First-principles data

a-SiO2 with a surface OH coverage of 4.1 per nm², pentakis(dimethylamido)tantalum adsorbed on a full inhibitor layer of bis(dimethylamino)dimethylsilane (bound by SiMe2(NMe2)2 + H* → SiC4H12N* + C2H7N; 2.1 per nm²), 1.45 nm² of surface per supercell
functional: optB88-vdW//r²SCAN+rVV10
remark: not checked against measurements; one patch of a glass that a learned potential made; the slab has a lower form
molecular adsorption energy (negative if bound): -1.15 eV

clean (0001) surface of ruthenium, TaCl5 adsorbed on a full inhibitor layer of aniline (bound by aniline → C6H6N* + ½ H2; 1.9 per nm²), 1.57 nm² of surface per supercell
functional: rev-vdW-DF2//r²SCAN+rVV10
remark: not checked against measurements; the inhibitors move aside, over an unknown barrier
molecular adsorption energy (negative if bound): -2.21 eV

a-Si3N4 surface at coverages of 4.3 nm⁻² for F and 4.3 nm⁻² for NH, aniline adsorbed, 1.16 nm² of surface per supercell
functional: optB88-vdW//r²SCAN+rVV10
remark: not checked against measurements; one patch of a glass that a learned potential made; the slab has a lower form
molecular adsorption energy (negative if bound): -0.98 eV

clean (110) surface of tungsten, Si2Cl6 adsorbed on a full inhibitor layer of (dimethylamino)trimethylsilane (bound by SiMe3(NMe2) → SiC5H14N* + ½ H2; 2.0 per nm²), less one molecule per cell,, 1.48 nm² of surface per supercell
functional: rev-vdW-DF2//r²SCAN+rVV10
remark: not checked against measurements; its electronic state is in doubt
molecular adsorption energy (negative if bound): -0.79 eV

pristine (100) surface of TiN, MoO2Cl2 adsorbed on a full inhibitor layer of CF3COOH (bound by CF3COOH → C2O2F3* + ½ H2; 5.6 per nm²), 1.78 nm² of surface per supercell
functional: r²SCAN+rVV10
remark: not checked against measurements
molecular adsorption energy (negative if bound): -0.30 eV